formula, system, functional, remark, result
C_Si near the interface of 4H-SiC(112̄0) capped with nitrided SiO₂, "3.7 Å into the 4H-SiC from interface 1, at a site bonded to 4 C", HSE, one site in one model; one charge is only metastable; this method missed its lab check, "thermodynamic transition level ε(-1/-2) relative to the valence band maximum of amorphous SiO₂ 5.93 eV; separation between the amorphous SiO₂ conduction-band edge and the -1/-2 trap level, EC − Et 1.54 eV"
O vacancy in the interfacial region of orthorhombic HfO₂(100) on amorphous SiO₂, "0.4 Å into the orthorhombic HfO2 from interface 2, at a site bonded to 2 Hf", HSE, one site in one model; this method missed its lab check, "thermodynamic transition level ε(0/-2) relative to the valence band maximum of amorphous SiO₂ 5.72 eV; separation between the amorphous SiO₂ conduction-band edge and the 0/-2 trap level, EC − Et 1.76 eV"